At the HSEsol level, Bi$_{11}$In$_{20}$SbSe$_{48}$ (F222) shows an E$_{f}$ of -0.45 eV/atom.
According to r2SCAN, cubic perovskite RbUO$_{3}$ has a modulus of elasticity in shear of 75 GPa and an elastic modulus (E) of 193 GPa.
At the r2SCAN level, U$_{3}$Co$_{4}$Ge$_{7}$ (I4/mmm) shows an E$_{f}$ of -0.37 eV/atom.
At the HSE06 level, LiSi2P3 (Cc) shows an E$_{f}$ of -0.35 eV/atom.
At the r2SCAN level, Zr$_{2}$Fe$_{3}$Si (P6$_{3}$/mmc) shows a calculated VBM–CBM gap of 0.00 eV.
According to r2SCAN, Co$_{13}$Ni$_{16}$ (I$\bar{4}$3m) has a bulk elastic modulus of 214 GPa.
According to r2SCAN, Ba24FeZr5O36 (P1) (remark: the magnetic order is undecided) has a maximum atomic magnetic moment μ$_{max}$ of 3.04 μ_B, a μ_0M_s of 0.04 T and an energy advantage of parallel spin alignment over the best alternative arrangement of 0.0 meV per magnetic atom.
At the r2SCAN+rVV10 level, LiMnI$_{3}$ (C2/m) shows a volume of 35.1 Å³/atom.
At the r2SCAN level, a (103) slab of Ta$_{2}$Ge (I4/mmm) shows a workfunction of 4.32 eV.
According to r2SCAN, Ti$_{8}$ON$_{3}$ (C2/m) has an E$_{f}$ of -1.58 eV/atom.
According to HSE06, Zn3BeO4 (I-42m) has a calculated smallest direct band-gap energy E$_{g}$,dir of 3.38 eV.
According to r2SCAN+rVV10, AgZnInSe$_{3}$ (Cm) has a bulk elastic modulus of 58 GPa.
At the r2SCAN level, Th$_{2}$PdZn$_{16}$ (R3m) shows an E$_{f}$ of -0.32 eV/atom.
According to r2SCANh, CrSn$_{7}$O$_{16}$ (Immm) has a maximum atomic magnetic moment μ$_{max}$ of 1.75 μ_B, a μ_0M_s of 0.00 T and an energy advantage of parallel spin alignment over the best alternative arrangement of -2 meV per magnetic atom.
At the r2SCAN level, Y$_{16}$Hf$_{15}$AsO$_{56}$ (R$\bar{3}$m) (remark: the magnetic order is undecided) shows a net magnetization of 0.01 μ_B/atom.
According to r2SCAN, a (201) slab of Y$_{2}$Ni$_{2}$In (P4/mbm) (no spin) has a workfunction of 3.54 eV.
According to r2SCAN, DyGa$_{3}$ (Pm$\bar{3}$m) has a bulk elastic modulus of 75 GPa.
According to r2SCAN, Mg6Cu2In (Immm) (face: (0 1 0), rich: In) has a surface energy of the most stable (010) termination in the In-rich limit of 0.71 J m⁻².
According to r2SCAN, a (113) slab of ordered Mg$_{0.5}$Cd$_{0.5}$Se (P$\bar{4}$m2) has an E$_{surf}$ of 0.58 J m⁻².
According to r2SCANh, SrTe2 (I4/mcm) has an E$_{f}$ of -1.38 eV/atom.
At the HSE06 level, BaY$_{2}$F$_{8}$ (C2/m) shows a calculated smallest direct band-gap energy E$_{g}$,dir of 9.62 eV.
According to HSE06, as a correction to r2SCAN+rVV10, a (0001) slab of Na$_{2}$HfCl$_{6}$ (R$\bar{3}$) has an ionization potential from the HSE06 hybrid functional of 8.79 eV and a hybrid-functional (HSE06) electron affinity at the most stable facet of 3.31 eV.
According to RPBE, a (11$\bar{2}$0) slab of CsHgBi (P6$_{3}$/mmc) has an E$_{surf}$ of 0.12 J m⁻².
According to DD-r2SCANH with spin-orbit coupling, BaCuInS3 (Cmcm) has a calculated VBM–CBM gap of 1.57 eV.
According to r2SCAN, a (311) slab of WPd$_{7}$ (Fm$\bar{3}$m) has an E$_{surf}$ of 1.81 J m⁻².
According to r2SCAN+rVV10, the (10-1) surface of NaGeTe2 (P-1) has an E$_{surf}$ of 0.36 J m⁻².
According to r2SCANh, CrCd$_{7}$Si$_{8}$As$_{4}$P$_{12}$ (P1) has a calculated VBM–CBM gap of 1.49 eV.
According to r2SCAN, a (011) slab of ThRu$_{2}$B$_{2}$ (Fddd) has an E$_{surf}$ of 2.23 J m⁻².
At the HSE06 level, ErPr3O6 (R-3) (remark: 4f levels left out) shows a calculated smallest direct band-gap energy E$_{g}$,dir of 5.50 eV.
At the r2SCAN, against HSE06's band edges level, Si$_{Bi}$ in Bi$_{2}$O$_{2}$S (Pnnm) shows a depth ΔE of the deepest defect level from the closer of E$_{c}$ and E$_{v}$ of 0.40 eV.
At the r2SCAN level, a (20$\bar{2}$1) slab of Ti$_{3}$SiC$_{2}$ MAX phase shows an E$_{surf}$ of 2.22 J m⁻².
According to HSE06, Sr$_{2}$CuO$_{2}$Br (R$\bar{3}$m) has a calculated smallest direct band-gap energy E$_{g}$,dir of 4.23 eV and a calculated band gap with SOC of 4.15 eV.